Computed values

triclinic C12H18N4NiO3 [P-1] by r2SCAN+rVV10 -> minimum hydrogen–oxygen bond distance d_min 0.97 Å, minimum hydrogen–carbon bond distance d_min 1.09 Å, minimum carbon–oxygen bond distance d_min 1.25 Å, minimum nitrogen–carbon bond distance d_min 1.29 Å, minimum nitrogen–nickel bond distance d_min 1.82 Å
cubic CuGaMnRh [F-43m] by DFT (r2SCAN) -> calculated energy band gap 0.00 eV
tetragonal Ge3La2MgPd4 [P-4m2] by DFT (r2SCAN) -> reflectance at 450 nm 39 %, reflectance at 550 nm 49 %, reflectance at 633 nm 50 %, reflectance at 650 nm 50 %
ErMo2Al4 [I4/mmm] by DFT (r2SCAN) -> C11 256 GPa, C12 105 GPa, C13 60.1 GPa, C33 328 GPa, C44 79.9 GPa, C66 116 GPa